Simulation summary

With r²SCAN, we obtain for Ga$_{2}$Au$_{5}$Cu$_{2}$ (C2/m, no. 12) (remark: metallic, and in good metals electrons carry most of the heat) a bulk over shear modulus of 5.86, a longitudinal sound speed of 3.26 km/s, a transverse sound speed of 1.21 km/s, a mean sound speed of 1.38 km/s, a Debye temperature of 162 K and a minimum lattice thermal conductivity of 0.49 W/(m K). With r²SCAN+rVV10, we obtain for Er(NO₃)₃ (P2₁/c, monoclinic) a bulk over shear modulus of 1.75, a longitudinal sound speed of 3.68 km/s, a transverse sound speed of 2.09 km/s, a mean sound speed of 2.33 km/s, a Debye temperature of 304 K and a minimum lattice thermal conductivity of 0.84 W/(m K). Calculations on Sn$_{3}$SbAs$_{4}$ (Cmmm, no. 65) with r²SCAN (remark: metallic, and in good metals electrons carry most of the heat) yield a bulk over shear modulus of 1.81, a longitudinal sound speed of 4.29 km/s, a transverse sound speed of 2.42 km/s, a mean sound speed of 2.69 km/s, a Debye temperature of 278 K and a minimum lattice thermal conductivity of 0.61 W/(m K). Calculations on Zn$_{4}$IrZr$_{5}$ (P4/mmm, no. 123) with r²SCAN (remark: metallic, and in good metals electrons carry most of the heat) yield a bulk over shear modulus of 3.05, a longitudinal sound speed of 4.70 km/s, a transverse sound speed of 2.24 km/s, a mean sound speed of 2.52 km/s, a Debye temperature of 286 K and a minimum lattice thermal conductivity of 0.74 W/(m K). With r²SCAN, we obtain for Mg3TiPd12 (P4/mmm) (remark: metallic, and in good metals electrons carry most of the heat) a bulk over shear modulus of 3.21, a longitudinal sound speed of 4.73 km/s, a transverse sound speed of 2.22 km/s, a mean sound speed of 2.50 km/s, a Debye temperature of 301 K and a minimum lattice thermal conductivity of 0.84 W/(m K). With r²SCAN, we obtain for Pd$_{5}$CuSe$_{8}$ (F$\bar{4}$3m, no. 216) (remark: metallic, and in good metals electrons carry most of the heat) a bulk over shear modulus of 4.43, a longitudinal sound speed of 4.12 km/s, a transverse sound speed of 1.71 km/s, a mean sound speed of 1.94 km/s, a Debye temperature of 210 K and a minimum lattice thermal conductivity of 0.56 W/(m K). With r²SCAN, we obtain for Mg$_{2}$CaAsP (P3m1, no. 156) a bulk over shear modulus of 1.35, a longitudinal sound speed of 6.32 km/s, a transverse sound speed of 3.86 km/s, a mean sound speed of 4.26 km/s, a Debye temperature of 450 K and a minimum lattice thermal conductivity of 0.98 W/(m K). Calculations on RuYbBa$_{2}$O$_{6}$ (Fm$\bar{3}$m, no. 225) with r²SCAN yield a bulk over shear modulus of 1.72, a longitudinal sound speed of 5.98 km/s, a transverse sound speed of 3.42 km/s, a mean sound speed of 3.80 km/s, a Debye temperature of 467 K and a minimum lattice thermal conductivity of 1.2 W/(m K). Calculations on V$_{2}$PdS$_{6}$ (C2/m, no. 12) with r²SCAN+rVV10 (remark: metallic, and in good metals electrons carry most of the heat) yield a bulk over shear modulus of 1.77, a longitudinal sound speed of 4.52 km/s, a transverse sound speed of 2.57 km/s, a mean sound speed of 2.86 km/s, a Debye temperature of 327 K and a minimum lattice thermal conductivity of 0.80 W/(m K). With r²SCAN, we obtain for Zn$_{3}$CoHf$_{4}$ (P4/mmm, no. 123) (remark: metallic, and in good metals electrons carry most of the heat) a bulk over shear modulus of 2.40, a longitudinal sound speed of 4.15 km/s, a transverse sound speed of 2.15 km/s, a mean sound speed of 2.41 km/s, a Debye temperature of 277 K and a minimum lattice thermal conductivity of 0.70 W/(m K). With r²SCAN, we obtain for Zn$_{12}$Ca (I4/mmm, no. 139) (remark: metallic, and in good metals electrons carry most of the heat) a bulk over shear modulus of 1.74, a longitudinal sound speed of 4.59 km/s, a transverse sound speed of 2.62 km/s, a mean sound speed of 2.91 km/s, a Debye temperature of 349 K and a minimum lattice thermal conductivity of 0.89 W/(m K). Calculations on Rh$_{3}$Mg$_{2}$As (R$\bar{3}$m, no. 166) with r²SCAN (remark: metallic, and in good metals electrons carry most of the heat) yield a bulk over shear modulus of 2.38, a longitudinal sound speed of 5.61 km/s, a transverse sound speed of 2.91 km/s, a mean sound speed of 3.26 km/s, a Debye temperature of 386 K and a minimum lattice thermal conductivity of 1.0 W/(m K). With r²SCAN, we obtain for CoTeSe (P2$_{1}$3, no. 198) (remark: metallic, and in good metals electrons carry most of the heat) a bulk over shear modulus of 1.48, a longitudinal sound speed of 4.33 km/s, a transverse sound speed of 2.58 km/s, a mean sound speed of 2.86 km/s, a Debye temperature of 317 K and a minimum lattice thermal conductivity of 0.73 W/(m K). Calculations on Pt$_{4}$Pd$_{3}$Ta (I4/mmm, no. 139) with r²SCAN (remark: metallic, and in good metals electrons carry most of the heat) yield a bulk over shear modulus of 2.67, a longitudinal sound speed of 4.50 km/s, a transverse sound speed of 2.25 km/s, a mean sound speed of 2.52 km/s, a Debye temperature of 302 K and a minimum lattice thermal conductivity of 0.81 W/(m K). Calculations on SnPdZr$_{4}$ (P4/mcc, no. 124) with r²SCAN (remark: metallic, and in good metals electrons carry most of the heat) yield a bulk over shear modulus of 3.23, a longitudinal sound speed of 4.70 km/s, a transverse sound speed of 2.20 km/s, a mean sound speed of 2.48 km/s, a Debye temperature of 264 K and a minimum lattice thermal conductivity of 0.65 W/(m K). With r²SCAN, we obtain for SnGa$_{2}$Ca$_{2}$ (Cmmm, no. 65) (remark: metallic, and in good metals electrons carry most of the heat) a bulk over shear modulus of 1.53, a longitudinal sound speed of 4.20 km/s, a transverse sound speed of 2.48 km/s, a mean sound speed of 2.75 km/s, a Debye temperature of 284 K and a minimum lattice thermal conductivity of 0.62 W/(m K). With r²SCAN, we obtain for ScPt2Ag (P4/mmm) (remark: metallic, and in good metals electrons carry most of the heat) a bulk over shear modulus of 2.42, a longitudinal sound speed of 4.43 km/s, a transverse sound speed of 2.28 km/s, a mean sound speed of 2.56 km/s, a Debye temperature of 300 K and a minimum lattice thermal conductivity of 0.78 W/(m K). With r²SCAN, we obtain for In$_{5}$Mn$_{2}$Hf$_{4}$ (P2/m, no. 10) (remark: metallic, and in good metals electrons carry most of the heat) a bulk over shear modulus of 1.66, a longitudinal sound speed of 4.02 km/s, a transverse sound speed of 2.32 km/s, a mean sound speed of 2.58 km/s, a Debye temperature of 280 K and a minimum lattice thermal conductivity of 0.64 W/(m K). Calculations on Sr2PtAgSn2 (Pmc21) with r²SCAN (remark: metallic, and in good metals electrons carry most of the heat) yield a bulk over shear modulus of 2.18, a longitudinal sound speed of 3.58 km/s, a transverse sound speed of 1.91 km/s, a mean sound speed of 2.13 km/s, a Debye temperature of 215 K and a minimum lattice thermal conductivity of 0.47 W/(m K). With r²SCAN, we obtain for Zn$_{4}$RhNi$_{2}$ (I4/mmm, no. 139) (remark: metallic, and in good metals electrons carry most of the heat) a bulk over shear modulus of 2.59, a longitudinal sound speed of 5.15 km/s, a transverse sound speed of 2.60 km/s, a mean sound speed of 2.91 km/s, a Debye temperature of 364 K and a minimum lattice thermal conductivity of 1.0 W/(m K). Calculations on Sc$_{6}$GeSi$_{2}$Se$_{3}$ (C2/m, no. 12) with r²SCAN (remark: metallic, and in good metals electrons carry most of the heat) yield a bulk over shear modulus of 1.62, a longitudinal sound speed of 5.86 km/s, a transverse sound speed of 3.41 km/s, a mean sound speed of 3.78 km/s, a Debye temperature of 410 K and a minimum lattice thermal conductivity of 0.94 W/(m K). With r²SCAN, we obtain for AuRhRu$_{2}$La$_{6}$ (R3, no. 146) (remark: metallic, and in good metals electrons carry most of the heat) a bulk over shear modulus of 2.65, a longitudinal sound speed of 2.77 km/s, a transverse sound speed of 1.39 km/s, a mean sound speed of 1.55 km/s, a Debye temperature of 149 K and a minimum lattice thermal conductivity of 0.32 W/(m K). With r²SCAN, we obtain for Zr$_{2}$GeSb (R$\bar{3}$m, no. 166) (remark: metallic, and in good metals electrons carry most of the heat) a bulk over shear modulus of 1.87, a longitudinal sound speed of 5.13 km/s, a transverse sound speed of 2.87 km/s, a mean sound speed of 3.19 km/s, a Debye temperature of 336 K and a minimum lattice thermal conductivity of 0.75 W/(m K). Calculations on Sn$_{3}$MgCa$_{4}$ (I4/mcm, no. 140) with r²SCAN (remark: metallic, and in good metals electrons carry most of the heat) yield a bulk over shear modulus of 2.03, a longitudinal sound speed of 4.08 km/s, a transverse sound speed of 2.22 km/s, a mean sound speed of 2.48 km/s, a Debye temperature of 242 K and a minimum lattice thermal conductivity of 0.51 W/(m K). With r²SCAN, we obtain for Al$_{2}$Ba$_{2}$Si$_{3}$ (C2/m, no. 12) (remark: metallic, and in good metals electrons carry most of the heat) a bulk over shear modulus of 1.64, a longitudinal sound speed of 4.87 km/s, a transverse sound speed of 2.83 km/s, a mean sound speed of 3.14 km/s, a Debye temperature of 311 K and a minimum lattice thermal conductivity of 0.65 W/(m K). Calculations on Ru$_{5}$Ta$_{2}$SiB$_{2}$ (P4/mbm, no. 127) with r²SCAN (remark: metallic, and in good metals electrons carry most of the heat) yield a bulk over shear modulus of 1.83, a longitudinal sound speed of 6.60 km/s, a transverse sound speed of 3.71 km/s, a mean sound speed of 4.12 km/s, a Debye temperature of 529 K and a minimum lattice thermal conductivity of 1.4 W/(m K). Calculations on La4Ga3Ge (Pmm2) with r²SCAN (remark: metallic, and in good metals electrons carry most of the heat) yield a bulk over shear modulus of 1.68, a longitudinal sound speed of 3.90 km/s, a transverse sound speed of 2.24 km/s, a mean sound speed of 2.49 km/s, a Debye temperature of 245 K and a minimum lattice thermal conductivity of 0.51 W/(m K). With r²SCAN, we obtain for CsK(ClO4)2 (R-3m) a bulk over shear modulus of 2.63, a longitudinal sound speed of 2.87 km/s, a transverse sound speed of 1.44 km/s, a mean sound speed of 1.62 km/s, a Debye temperature of 187 K and a minimum lattice thermal conductivity of 0.48 W/(m K). With r²SCAN, we obtain for Ir$_{3}$TaY$_{2}$ (P6$_{3}$/mmc, no. 194) (remark: metallic, and in good metals electrons carry most of the heat) a bulk over shear modulus of 2.62, a longitudinal sound speed of 4.54 km/s, a transverse sound speed of 2.29 km/s, a mean sound speed of 2.56 km/s, a Debye temperature of 287 K and a minimum lattice thermal conductivity of 0.72 W/(m K). With r²SCAN, we obtain for Y2Ir2Ga (Immm) (remark: metallic, and in good metals electrons carry most of the heat) a bulk over shear modulus of 3.09, a longitudinal sound speed of 4.27 km/s, a transverse sound speed of 2.03 km/s, a mean sound speed of 2.28 km/s, a Debye temperature of 250 K and a minimum lattice thermal conductivity of 0.63 W/(m K). With r²SCAN, we obtain for SnHgBa$_{2}$ (Fm$\bar{3}$m, no. 225) a bulk over shear modulus of 1.48, a longitudinal sound speed of 2.85 km/s, a transverse sound speed of 1.70 km/s, a mean sound speed of 1.88 km/s, a Debye temperature of 167 K and a minimum lattice thermal conductivity of 0.31 W/(m K). Calculations on Al$_{3}$AgFe$_{2}$ (P4/mmm, no. 123) with r²SCAN (remark: metallic, and in good metals electrons carry most of the heat) yield a bulk over shear modulus of 1.66, a longitudinal sound speed of 5.83 km/s, a transverse sound speed of 3.37 km/s, a mean sound speed of 3.74 km/s, a Debye temperature of 468 K and a minimum lattice thermal conductivity of 1.2 W/(m K).